1. Mo (Im-3m), Mn on Mo's site: r2SCAN + defect scattering theory (remark: it's magnetic in only some functionals) residual resistivity in the dilute limit 3.76 μΩ cm per at.%
2. wurtzite-type GaN with yttrium substituted on 41.7% of the cation sites, stress-free, one quasi-random Ga28Y20N48 cell, uniform polarization reversal through the layered hexagonal structure: PBEsol (remark: not checked against measurements) switching barrier 160.5 meV per formula unit, energy of the reversed state relative to the start, with the dopants left in place -8.4 meV per formula unit